r2SCAN molecular dynamics run on aminated monoclinic HfO2(001), with 3.8 bridging NH2 and 3.8 bridging OH per nm², then modified (NH2 replaced by Br: 2.8 per nm²), recoil ejection of Br from the surface, kick along the outward normal to the Br atom, which has 2 Br-Hf bonds to the surface and lies 0.15 Å below the highest atom, 1.06 nm² cell at 0 K (remark: not checked against measurements; it probably comes clear as an ion, and the cost of making it neutral is counted) finished: threshold recoil energy = 5.90 eV, ratio of the threshold recoil energy to the frozen-atom removal energy = 1.20
r2SCAN molecular dynamics run on initially adsorbate-free Al(100) slab with F added at an areal density of 9.4 nm⁻², recoil ejection of AlF from the surface, AlF launched as a whole along the outward normal, its Al having 4 bonds to surface F and lying 2.09 Å below the outermost atom, 1.27 nm² surface cell, T = 0 K (remark: this method missed its lab check on differences between elements' cohesive energies; may be off, as the trajectory didn't conserve energy well; the threshold for a recoil of one of its atoms alone could be quite different) finished: threshold recoil energy (at which the Al leaves as AlF2) = 10.4 eV
r2SCAN molecular dynamics run on Si(100)-(2×1):H surface (one H per dimer atom) after substitution of I for H at 5.1 sites/nm², recoil ejection of I from the surface, iodine at the very top of the slab, attached through 1 I–Si bond, recoiling perpendicularly outward, 0 K, 1.18 nm² cell (remark: this method missed its lab check on differences between elements' cohesive energies) finished: threshold recoil energy = 4.00 eV, ratio of the threshold recoil energy to the frozen-atom removal energy = 1.38
r2SCAN molecular dynamics run on SH/H co-terminated Ge(100)-(2×1), one of each per dimer, SH aligned on one side of the row, recoil ejection of GeH from the surface, entire GeH fragment knocked perpendicularly away from the surface, initially held by 3 Ge–Ge bonds with its Ge atom 2.34 Å lower than the highest atom, lateral cell area 1.28 nm², 0 K (remark: this method missed its lab check on differences between elements' cohesive energies; a weaker kick sends it skimming sideways, and might free it in the end) finished: threshold recoil energy = 7.77 eV, ratio of the threshold recoil energy to the frozen-atom removal energy = 1.38
r2SCAN molecular dynamics run on MgO(100), initially bare, with O swapped for 2 F at 0.7 nm⁻², recoil ejection of MgF from the surface, kick away from the surface along its normal, on MgF as a whole incl. bridging ligands, 4 Mg-O, 1 Mg-F and 1 F-Mg anchoring bonds, Mg 1.41 Å below the topmost atom, 1.41 nm² cell, 0 K (remark: not checked against measurements; the threshold for a recoil of one of its atoms alone could be quite different) finished: threshold recoil energy = 11.4 eV, ratio of the threshold recoil energy to the frozen-atom removal energy = 1.25
r2SCAN molecular dynamics run on clean TiC(100), recoil ejection of Ti from the surface, Ti bonded to 5 C atoms of the slab and 0.10 Å lower than the highest atom, initial velocity along the outward normal, 0.75 nm² supercell, T = 0 K (remark: not checked against measurements; the free atom's calculated spin isn't the real one's) finished: threshold recoil energy = 15.7 eV, ratio of the threshold recoil energy to the frozen-atom removal energy = 1.17